protactinium osmium boride (PaOs3B) (space group P-6m2, no. 187), (10-12) slab; r²SCAN; surface energy γ: 2.10 J m⁻²
SrLa2MnO6 (space group Pc); r2SCAN+U; crystal density: 6.09 g/cm³; energy above the convex hull of competing phases: 83 meV atom⁻¹
cesium titanium oxide (Cs23Ti12O35) (space group Cm, no. 8); r2SCAN+U; crystal density: 4.25 g/cm³; energy above the convex hull of competing phases: 28 meV atom⁻¹
Al2 Ge1 S1 (space group I-42d, no. 122); r2SCAN+rVV10; magnetic moment per atom: 0.00 Bohr magnetons per atom
manganese sulfide (Mn3S4) (space group C2/m, no. 12), (001) slab; r2SCAN+rVV10; work function φ: 6.23 eV
lutetium zirconium oxide (Lu2Zr2O7) (space group Amm2, no. 38); r²SCAN; ion-clamped dielectric constant (r²SCAN): 4.54
silver aluminium oxide (space group P6_3/mmc, no. 194); HSE06; calculated E_g: 2.84 eV; vs expt.: AgAlO2 (orthorhombic β, Pna21): band gap 2.95 eV
copper zirconium sulfide (CuZrS2) (space group P3m1, no. 156); r²SCAN; crystal density: 5.02 g/cm³; energy above the convex hull of competing phases: 163 meV atom⁻¹; cohesion energy: 5.06 eV per atom; density of states at the Fermi level: 0.57 per eV per atom
strontium cobalt molybdenum nitride (SrCoMoN3) (space group Pna2_1, no. 33); r²SCAN; crystal density: 5.66 g/cm³; energy above the convex hull of competing phases: 100 meV atom⁻¹; cohesion energy: 4.99 eV per atom; density of states at the Fermi level: 0.12 per eV per atom
niobium nitride (Nb3N) (space group C2/m, no. 12); r²SCAN; bulk modulus: 221 GPa
As6 B16 Cr3 V33 (space group C2, no. 5), (010) slab, spin polarisation off; r²SCAN; surface energy γ: 2.44 J m⁻²
Be2 Cu2 Ge1 O5 (space group P2/c, no. 13); r²SCAN; enthalpy of formation: -1.79 eV per atom
LuMgTiH7 (space group R-3m); r2SCAN+rVV10; calculated E_g: 0.00 eV
NbW3O8 (space group Imm2); r2SCAN+U; bulk modulus: 244 GPa
F1 O3 Sn1 V1 (space group P2_1/c, no. 14); r2SCAN+rVV10; crystal density: 5.72 g/cm³; energy above the convex hull of competing phases: 21 meV atom⁻¹; cohesion energy: 5.43 eV per atom; density of states at the Fermi level: 0.13 per eV per atom
N1 O5 Ta1 (space group Cmme, no. 67); r2SCAN+rVV10; enthalpy of formation: -1.53 eV per atom
AlZrMoS5 (space group Pca21); r2SCAN+rVV10; largest local moment: 1.68 μB; magnetization: 0.00 T; ferromagnetic stabilization energy relative to the lowest competing magnetic order: -141 meV per magnetic atom
Ta9Ir2Cu intermetallic (space group P-3c1, no. 165), (11-21) slab; r²SCAN; surface energy γ: 2.93 J m⁻²
lanthanum magnesium titanium nitride (LaMgTiN3) (space group I4mm, no. 107); r²SCAN; enthalpy of formation: -1.43 eV per atom
Ge1 O6 W2 (space group P2_1/m, no. 11); r2SCAN+rVV10; crystal density: 6.92 g/cm³; energy above the convex hull of competing phases: 55 meV atom⁻¹; cohesion energy: 6.26 eV per atom; density of states at the Fermi level: 0.09 per eV per atom
Mn4IrGa intermetallic (space group Amm2, no. 38); r²SCAN; atomic volume: 14.0 Å³ per atom
Sr2NiPd3 intermetallic (space group R-3m, no. 166), (20-25) slab, spin polarisation off; r²SCAN; surface energy γ: 0.99 J m⁻²
Mn2Be14Al3 intermetallic (space group P-6m2, no. 187); r²SCAN; crystal density: 3.01 g/cm³; cohesion energy: 3.81 eV per atom; density of states at the Fermi level: 0.20 per eV per atom
Ni2Cu3Cd4Zn3 intermetallic (space group Amm2, no. 38); r2SCAN+rVV10; enthalpy of formation: -0.09 eV per atom